First-principles data

At the MACE-MPA-0 (machine-learned potential) level, Ti2Co5Cu (I4/mmm) shows a Debye temperature (elastic) of 488.8 K.
According to rev-vdW-DF2, the (0001) face of Nb4Rh (R-3m, rhombohedral) (t_film = 13.8 Å) has a density of states within about 0.2 eV of the Fermi energy of 1.054 states/eV per atom.